- YCr2Si2 (I4/mmm): DFT-r2SCAN ρ 4.88 g/cm³, atomization energy per atom 4.65 eV/atom, electronic density of states at the Fermi level N(E_F) 0.43 per eV per atom